| Crystal | Space group | Case | Method | Remark | Result |
|---|---|---|---|---|---|
| MgSnIn4Se8 | R3m, No. 160 | V_In^0 center (6-fold site), cell size N_atoms = 28 | HISS | - | near-Fermi-level density of states (DOS, window half-width ≈ 0.4 eV) 0.109 states/eV per atom |
| MnCo2As2 | P-3m1, No. 164 | - | DFT (r2SCAN) | - | near-Fermi-level density of states (DOS, window half-width ≈ 0.4 eV) 0.686 states/eV per atom; electron spin polarization in an energy window around EF -12.87 %; maximum local spin moment 3.933 μB |
| AgCu2I4 | I-4 | neutral Cu vacancy (site 2 of 2), 35-atom cell | hybrid DFT (HSE06) | - | near-Fermi-level density of states (DOS, window half-width ≈ 0.4 eV) 0.705 states/eV per atom |
| Pt2Bi3Te | P-3, No. 147 | - | rev-vdW-DF2 | - | near-Fermi-level density of states (DOS, window half-width ≈ 0.4 eV) 0.456 states/eV per atom |
| LaCoAl6 | P4/mmm | Ge substituting for Al (5-fold site), 1 in 24 | DFT-PBEsol | - | near-Fermi-level density of states (DOS, window half-width ≈ 0.4 eV) 0.373 states/eV per atom |
| Ta4W3 | R-3m | Zr substituting for Ta (next to 4 Ta and 4 W), 1 in 16 | hybrid DFT (HSE06) | - | near-Fermi-level density of states (DOS, window half-width ≈ 0.4 eV) 0.715 states/eV per atom |
| Sc2Ir5P2 | P4/mmm, No. 123 | Au_Ir center (14-fold site), substitution level 1/20 | OFR2 | - | near-Fermi-level density of states (DOS, window half-width ≈ 0.4 eV) 0.316 states/eV per atom |
| CuPS | Pnma, No. 62 | Cu_i^0 center, cell size N_atoms = 24 | mTASK | - | near-Fermi-level density of states (DOS, window half-width ≈ 0.4 eV) 0.081 states/eV per atom |
| Ca2Pt3Zn | R-3m, No. 166 | V_Ca^0 center, cell size N_atoms = 24 | vdW-DF3-opt2 | - | near-Fermi-level density of states (DOS, window half-width ≈ 0.4 eV) 0.404 states/eV per atom |
| SrRh2SiGe | I4mm, No. 107 | V_Ge^0 center, cell size N_atoms = 25 | DFT-PBEsol | - | near-Fermi-level density of states (DOS, window half-width ≈ 0.4 eV) 0.406 states/eV per atom |
| Ti2TaAl9 | P-1 | - | DFT-PBEsol | - | near-Fermi-level density of states (DOS, window half-width ≈ 0.4 eV) 0.351 states/eV per atom |
| AgNi5Te8 | I-4m2, No. 119 | - | DFT (LDA) | - | near-Fermi-level density of states (DOS, window half-width ≈ 0.4 eV) 0.655 states/eV per atom |
| RhNi2Al3 | P4/mmm, No. 123 | Li_Ni center, substitution level 1/8 | r2SCAN+rVV10 | - | near-Fermi-level density of states (DOS, window half-width ≈ 0.4 eV) 0.357 states/eV per atom |
| Mg2Rh6C | Fm-3m | - | r2SCAN-L | - | near-Fermi-level density of states (DOS, window half-width ≈ 0.4 eV) 0.768 states/eV per atom |
| ScPt2Zn2Ga2 | R-3m, No. 166 | Sc_Ga^0 center, cell size N_atoms = 28 | r2SCAN+D3(BJ)-ATM+SOC | - | near-Fermi-level density of states (DOS, window half-width ≈ 0.4 eV) 0.409 states/eV per atom |
| TiCo2Al3 | P4/mmm, No. 123 | V_Co^0 center, cell size N_atoms = 24 | DFT (r2SCAN) | - | near-Fermi-level density of states (DOS, window half-width ≈ 0.4 eV) 0.573 states/eV per atom |
| Ti8C4N | R-3m, No. 166 | W_Ti center (4-fold site), substitution level 1/16 | DFT-PBEsol | - | near-Fermi-level density of states (DOS, window half-width ≈ 0.4 eV) 0.463 states/eV per atom |
| Hf4FePt | P4/mcc, No. 124 | Os_Fe center, substitution level 1/4 | DFT-PBEsol | - | near-Fermi-level density of states (DOS, window half-width ≈ 0.4 eV) 1.085 states/eV per atom |
| Hf2Al2Si2C5 | R3m, No. 160 | - | hybrid DFT (HSE06) | - | near-Fermi-level density of states (DOS, window half-width ≈ 0.4 eV) 0.115 states/eV per atom |
| Sc4As3S | Cmmm, No. 65 | - | r2SCAN+SOC | - | near-Fermi-level density of states (DOS, window half-width ≈ 0.4 eV) 0.254 states/eV per atom |
| RhPtSi | F-43m, No. 216 | - | hybrid DFT (HSE06) | - | near-Fermi-level density of states (DOS, window half-width ≈ 0.4 eV) 0.260 states/eV per atom |
| NpIr2Si2 | P4/nmm, No. 129 | - | hybrid DFT (HSE06) | not the ground state | near-Fermi-level density of states (DOS, window half-width ≈ 0.4 eV) 0.498 states/eV per atom; electron spin polarization in an energy window around EF 20.88 %; maximum local spin moment 3.629 μB |
| Y2IrPt3Al4 | P-4m2, No. 115 | La_Y center, substitution level 1/8 | DFT (r2SCAN) | - | near-Fermi-level density of states (DOS, window half-width ≈ 0.4 eV) 0.514 states/eV per atom |
| Sc10Ge4N3 | I4/mmm, No. 139 | V_Ge^0 center (12-fold site), cell size N_atoms = 34 | r2SCAN+D3(BJ) | - | near-Fermi-level density of states (DOS, window half-width ≈ 0.4 eV) 0.657 states/eV per atom |
| Nb2V5Mo5 | C2/m | neutral V-on-Nb antisite, 36-atom cell | DFT (r2SCAN) | - | near-Fermi-level density of states (DOS, window half-width ≈ 0.4 eV) 0.911 states/eV per atom |
| HfZr3Se6Te2 | P3m1 | neutral Se vacancy (site 2 of 6), 36-atom cell | DFT (r2SCAN) | - | near-Fermi-level density of states (DOS, window half-width ≈ 0.4 eV) 0.338 states/eV per atom |
| 1T-niobium(IV) sulfide | P-3m1, No. 164 | Mg_Nb center, 11.1% Mg doping | optB88-vdW | - | near-Fermi-level density of states (DOS, window half-width ≈ 0.4 eV) 0.455 states/eV per atom |
| TaMoN | P4/nmm, No. 129 | Ag_Mo center, 25% Ag doping | vdW-DF3-opt2 | - | near-Fermi-level density of states (DOS, window half-width ≈ 0.4 eV) 0.435 states/eV per atom |
| YPt3As | I4mm | - | hybrid DFT (HSE06) | - | near-Fermi-level density of states (DOS, window half-width ≈ 0.4 eV) 0.334 states/eV per atom |
| TiMoSiC3 | P3m1, No. 156 | - | DFT (r2SCAN) | - | near-Fermi-level density of states (DOS, window half-width ≈ 0.4 eV) 0.231 states/eV per atom |
| Ti3Cu | P4/mmm, No. 123 | - | hybrid DFT (HSE06) | doubtful: the average over energy may be far from the value at the Fermi level itself, and can even change the other way | near-Fermi-level density of states (DOS, window half-width ≈ 0.4 eV) 0.653 states/eV per atom |
| 4Hb-tantalum(IV) selenide | P63/mmc, No. 194 | - | HISS | - | near-Fermi-level density of states (DOS, window half-width ≈ 0.4 eV) 0.447 states/eV per atom |